Crystal	Space group	Functional	Remark	Result
Nb-Ru-Zn compound NbRuZn	P6₃/mmc, no. 194	DFT-PBEsol	doubtful: the cell is unstable against strain in DFT	elastic constant C11 224.4 GPa; elastic constant C12 304.1 GPa; elastic constant C13 99.56 GPa; elastic constant C33 441.4 GPa; elastic constant C44 -15.58 GPa
In3Zn2Sn	P4/mmm	PET-MAD-S 1.6 (machine-learned potential)	-	elastic constant C11 63.26 GPa; elastic constant C12 43.92 GPa; elastic constant C13 43.71 GPa; elastic constant C33 52.08 GPa; elastic constant C44 -2.62 GPa
Ca-Ir-Sn compound CaIrSn₃	I4mm, no. 107	PET-OMat-S (machine-learned potential)	-	elastic constant C11 85.96 GPa; elastic constant C12 51.68 GPa; elastic constant C13 60.11 GPa; elastic constant C33 91.51 GPa; elastic constant C44 -0.99 GPa
Ra₂ZnSeO₆	Fm-3m, no. 225	DFT-PBEsol	doubtful: the cell is unstable against strain in DFT	elastic constant C11 116.5 GPa; elastic constant C12 126.7 GPa; elastic constant C44 88.74 GPa
zirconium niobium tungsten germanide (ZrNbW₂Ge₂)	P4mm, no. 99	DFT-HSE06	doubtful: the cell is unstable against strain in DFT	elastic constant C11 210.8 GPa; elastic constant C12 273.0 GPa; elastic constant C13 124.5 GPa; elastic constant C33 388.3 GPa; elastic constant C44 86.10 GPa
Ti-Rh-Cu-Pb compound TiRhCuPb	F-43m, no. 216	DFT-HSE06	doubtful: the cell is unstable against strain in DFT	elastic constant C11 147.8 GPa; elastic constant C12 159.5 GPa; elastic constant C44 41.00 GPa
ordered Ga₂.₅In₁.₅N₃As	P3m1, no. 156	MACE-MPA-0 (machine-learned potential)	-	elastic constant C11 112.9 GPa; elastic constant C12 43.62 GPa; elastic constant C13 18.54 GPa; elastic constant C33 91.75 GPa; elastic constant C44 -14.45 GPa
ruthenium niobium nitride (Ru₃NbN₄)	Pm-3m, no. 221	DFT-PBEsol	doubtful: the cell is unstable against strain in DFT	elastic constant C11 556.4 GPa; elastic constant C12 226.0 GPa; elastic constant C44 -66.69 GPa
Mg-La-Al compound MgLa₄Al	P4/mmm, no. 123	DFT-PBEsol	-	elastic constant C11 39.61 GPa; elastic constant C12 45.17 GPa; elastic constant C13 26.94 GPa; elastic constant C33 35.95 GPa; elastic constant C44 24.20 GPa; Drude plasma energy (mean over directions) 3.684 eV
cesium palladium hydride (Cs₂PdH₂)	I4/mmm, no. 139	PET-OMat-S (machine-learned potential)	-	elastic constant C11 23.13 GPa; elastic constant C12 8.60 GPa; elastic constant C13 6.37 GPa; elastic constant C33 26.26 GPa; elastic constant C44 -2.40 GPa
Na₂CuAsS₄	I-42m, no. 121	DFT-PBEsol	doubtful: the cell is unstable against strain in DFT	elastic constant C11 53.11 GPa; elastic constant C12 42.09 GPa; elastic constant C13 30.27 GPa; elastic constant C33 76.99 GPa; elastic constant C44 -6.18 GPa
magnesium sulfide	P4₂/mnm, no. 136	DFT-PBEsol	-	elastic constant C11 49.47 GPa; elastic constant C12 51.67 GPa; elastic constant C13 48.78 GPa; elastic constant C33 94.79 GPa; elastic constant C44 15.61 GPa